Simulation summary

According to optB88-vdW, spinel Ga2ZnO4 (biaxial ε_∥ = +0.5%, (001) plane) has a calculated smallest direct gap of 2.806 eV.